Stillinger-Weber (force field) run on Zn3SeTe2 (space group Imm2) finished: lowest optical phonon frequency at Γ (imaginary shown as negative) = 76.45 cm-1